First-principles data

1. monoclinic AgPbICl₂ in P2₁/m: r²SCAN+rVV10 shortest Ag–Cl distance 2.58 Å, shortest Pb–Cl distance 2.74 Å, shortest Ag–I distance 2.83 Å
2. rhombohedral As₃Se₄ in R3̄m: r²SCAN+rVV10 volumetric mass density 5.65 g/cm³
3. monoclinic C₇H₅NO₅Pb in P2₁/c: r²SCAN+SOC VB spin splitting 0.00 meV, linear-in-k valence-band spin-splitting parameter 0.00 eV Å, conduction-band spin splitting 0.00 meV, k-linear conduction-band spin-splitting coefficient 0.00 eV Å
4. tetragonal Ag₂BiGeTe₄ in I4̄2m: r²SCAN+rVV10 formation enthalpy -0.01 eV per atom
5. MoOs3 in P63/mmc: r²SCAN plasma frequency 6.42 eV, vF,rms 5.40 ×10⁵ m/s, λ × ρ0 6.96 ×10⁻¹⁶ Ω m², lowest free-carrier plasma energy 5.25 eV, highest plasma frequency ωp in any direction 8.27 eV, figure of merit ρλ along the optimal transport axis 4.29 ×10⁻¹⁶ Ω m²
6. tetragonal CaIr₄In₂Sn₄ in I4̄2m: r²SCAN imaginary part of the interband dielectric function at 3 eV 24, imaginary part of the interband dielectric function at 5 eV 11
7. monoclinic NaPbB₅O₉ in P2₁/c: r²SCAN shifted to the HSE06 gap direct absorption onset at α = 1 μm⁻¹ 5.97 eV, calculated offset of the absorption onset above the band gap 0.03 eV, direct absorption onset at α = 10 μm⁻¹ 6.42 eV, α_direct at λ = 589 nm 0.00 per μm, theoretical maximum power conversion efficiency of a 0.5 μm thick solar cell from direct absorption 0.0 %
8. tetragonal PmSmO₂Cl₂ in P4mm: r²SCAN ab-plane hole mass 1.6 m_e, effective mass of holes in the c direction 6.0 m_e